Computed values

1. Cd3Sb2S4Te2 (R-3m), on the lattice of Ca3Sb2S4Te2: HISS+SOC calculated lowest direct bandgap 1.553 eV
2. wurtzite ZnS (P63mc): LDA calculated lowest direct bandgap 1.958 eV [experiment: band gap = 3.91 eV (2H, 2 K, gap at Gamma)]
3. cubic sodium tetrathioantimonate (P-43m): LDA+SOC calculated lowest direct bandgap 1.588 eV
4. RbAlSi (P63/mmc): HSE06 calculated lowest direct bandgap 1.068 eV